Calculated properties

r2SCAN run on P on Si's site with added H near the interface of nitrided SiO2 on the polar faces of 4H-SiC, 0.7 Å into the 4H-SiC from interface 1, the Si face, (0001), of 4H-SiC against nitrided SiO2 (remark: one site in one model; a metastable level in HSE06; its depth differs with its charge; the same calculation in HSE06 missed its lab check) finished: E(+2/+1) − EV in terms of the 4H-SiC valence band edge = 1.41 eV